First-principles data

zircon (ZrSiO$_4$), vacancy on the oxygen sublattice, total spin moment of 0 μB in the +2 charge state and 1 μB in the +1 charge state by DD-r2SCAN (remark: one charge is never the lowest (negative U); one vibration describes it poorly; such barriers missed their lab check, and real ones can be far lower) -> E$_b$,p (classical, CC diagram, q = +1 before capture) 0.75 eV, Marcus barrier for valence-band hole capture by the +1 charge state 0.47 eV
β-Si$_3$N$_4$ in P6$_3$/m, defect pair of the oxygen interstitial and the oxygen interstitial, total spin moment of 1 μB in the -1 charge state and 0 μB in the -2 charge state by r2SCAN meta-GGA (remark: such barriers missed their lab check, and real ones can be far lower) -> classical barrier for electron capture at charge state -1 (configuration-coordinate diagram) 0.83 eV